DFT results

| compound | space group | case | functional | calculated lowest direct bandgap [eV] |
|---|---|---|---|---|
| tetragonal K4OBr2 | I4/mmm, tetragonal | (100) slab, 7.7 Å film | DFT (PBEsol) | 0.877 |
| orthorhombic SrSbO2Cl | Cmcm, orthorhombic | - | hybrid DFT (HSE06) | 4.235 |
| orthorhombic Sr3AsBi | Pmmn, orthorhombic | (100) slab, 9.6 Å film | sX-LDA | 0.581 |
| Zr2Sn2S7Se | Pm | sheet, 1 layer | GW (G₀W₀@PBEsol) | 1.640 |